Simulation summary

| Formula | Functional | log10 of the forward rate constant in site⁻¹ s⁻¹ at 200 °C and unit coverages | log10 of the forward rate constant in site⁻¹ s⁻¹ at 300 °C and unit coverages | log10 of the forward rate constant in site⁻¹ s⁻¹ at 400 °C and unit coverages | 300 °C reverse rate constant per site at unit coverages, log10(k/s⁻¹) |
|---|---|---|---|---|---|
| reaction Mo(N(CH3)2)* + O* → Mo(CH3NCH2)* + OH* on Mo(110) | harmonic transition-state theory on RPBE//rev-vdW-DF2 | -4.2 | -1.3 | 0.7 | 3.7 |